First-principles data

compound & space group & system & functional & result \\
\hline
tetragonal Hf$_{2}$TiCrN$_{4}$ (hafnium titanium chromium nitride) & I$\bar{4}$m2, No. 119 & (100) face, 10.9 Å film & r²SCAN+rVV10 & magnetic moment per atom 0.3 μB per atom \\
tetragonal MgRu$_{2}$Sn$_{2}$ intermetallic & P4/mbm, No. 127 & (100) face, 11.2 Å film & optB88-vdW & work function Φ 4.6 eV \\